First-principles data

Within PBEsol, the band of the bend of OH bonded to Si (mixed with the Si-O stretch of OH bonded to Si; the 3rd highest in wavenumber of 3 such; 2 modes per cell) at the reacting site before the step O-H* + SiH3(NiPr2) → O-SiH3* + HNiPr2 on a-SiO$_2$ (4.1 OH/nm²) (lateral cell size 1.5 nm²) (remark: not checked against measurements; one small patch, and a learned potential made the glass; less sure, as it couples to atoms that were held) is found to have an infrared intensity per cell for polarization perpendicular to the surface of 92 km/mol.
The band of the bend of SiH bonded to Cl and two Si (the higher in wavenumber of 2 such; one mode per cell) at the reacting site before the step Cl* + H* → HCl(g) (with one atom from each of two neighbouring top atoms that aren't dimerised (SiH-Cl and SiH-H); each site atom also has an outer H) on (2×1) Si(001) with H termination everywhere else (lateral cell size 2.4 nm²) was studied in rev-vdW-DF2 (remark: not checked against measurements), where its infrared intensity per cell for polarization perpendicular to the surface equals 15 km/mol.
The band of the O-H stretch of hydrogen-bonded OH bonded to two Al (one mode per cell) at the reacting site before the step O-H* + Hf(OMe)4 → O-Hf(OMe)3* + MeOH on hydroxylated α-Al$_2$O$_3$(0001) surface with 15.3 bridging OH groups per nm² (lateral cell size 1.4 nm²) was studied in PBEsol (remark: not checked against measurements; rough, from few k-points), where its I$_{IR}$ per cell (in-plane, x + y) equals 710 km/mol.
Within PBEsol, the band of the bend of OH bonded to two Hf (the 3rd highest in wavenumber of 3 such; 2 modes per cell) at the reacting site before the step O-H* + SiMe3(NMe2) → O-SiMe3* + HNMe2 on (001) facet of monoclinic HfO$_2$ hydroxylated to 7.6 bridging OH sites per nm² (lateral cell size 1.1 nm²) (remark: not checked against measurements; less sure, as it couples to atoms that were held) is found to have an infrared intensity per cell for polarization perpendicular to the surface of 46 km/mol.
The band of the symmetric N-H stretch of weakly hydrogen-bonded NH2 bonded to Si (one mode per cell) at the reacting site after the step N-H* + SiH3(NiPr2) → N-SiH3* + HNiPr2 on β-Si$_3$N$_4$(0001) functionalized with NH$_2$ at 6.0/nm² and NH at 6.0/nm² (lateral cell size 1.5 nm²) was studied in PBEsol (remark: not checked against measurements; the product may have lower forms), where its infrared intensity per cell for polarization perpendicular to the surface equals 0.4 km/mol.
The band of the bend of SiH bonded to two Ge (mixed with the bend of H bonded to two Si; the lower in wavenumber of 2 such; one mode per cell) at the reacting site after the step Cl* + H* → HCl(g) (with both atoms from the first of two neighbouring top atoms that aren't dimerised (SiH-Cl and SiH-H); each site atom also has an outer H) on otherwise H-covered Ge(001)-2×1, with its top layer of Si (lateral cell size 2.6 nm²) was studied in PBEsol (remark: not checked against measurements; the product may have lower forms), where its infrared intensity per cell for polarization perpendicular to the surface equals 0.0 km/mol.
Within rev-vdW-DF2, the band of the rock of NH2 bonded to Al (mixed with the wag of NH2 bonded to Al; the higher in wavenumber of 2 such; one mode per cell) at the reacting site after the step N-H* + HfCl4 → N-HfCl3* + HCl on AlN(10-10), with one NH2 on each top Al and one H on each top N (0.9 nm² cell) (remark: not checked against measurements; the product may have lower forms) is found to have an infrared intensity per cell for polarization perpendicular to the surface of 1.6 km/mol.